DFT results

the reaction Ta(CH3O)2* → Ta(CH3O)* + CH3O* on Al-terminated Al3Ta(110) was studied in harmonic transition-state theory on r²SCAN+rVV10//rev-vdW-DF2 (remark: the same calculation in rev-vdW-DF2 missed its lab check on barriers; the saddle has no imaginary mode on a rigid slab; an earlier saddle may be higher), where its log10(kf/s⁻¹) at 200 °C equals 4.6, its log10(kf/s⁻¹) at 300 °C equals 6.0, its log10(kf/s⁻¹) at 400 °C equals 7.0 and its log10(k_rev/s⁻¹) at 300 °C, per site at unit coverages equals 7.6. Ir incorporated on the Si sublattice (IrSi) in α-quartz SiO₂ was studied in DD-RSH-CAM, where its free-to-bound emission linewidth at 300 K (hole capture in charge state -1) equals 0.83 eV.